Calculated properties

Task: estimate the r2SCAN result for ScZnGaSi in Pmmm.
Answer: Sc 3d contribution to N(EF) in states per eV per Sc atom 0.56, Zn 3d contribution to N(EF) in states per eV per Zn atom 0.013, Ga 4s contribution to N(EF) in states per eV per Ga atom 0.087, Ga 4p contribution to N(EF) in states per eV per Ga atom 0.29 and Si 3p contribution to N(EF) in states per eV per Si atom 0.25

Task: estimate the r2SCAN result for MgRhZn2 in I4/mmm.
Answer: first-neighbor distance r(Mg–Rh) 2.65 Å and dNN(Zn–Zn) 2.65 Å

Task: estimate the HSE06 result for CsNbS6 in Cc.
Answer: computed lowest direct bandgap 2.74 eV and computed Eg^SOC 2.65 eV

Task: estimate the r2SCAN shifted to the HSE06 gap result for CsLu(SeO4)2 in P-3.
Answer: E_onset (direct absorption, α = 1/μm) 6.75 eV, computed blueshift of the absorption onset from the bandgap 0.57 eV, E_onset (direct absorption, α = 10/μm) 6.92 eV, linear absorption coefficient (direct transitions, 589 nm) 0.00 per μm and η_max of an ideal 0.5 μm thick solar cell (direct transitions only) 0.0 %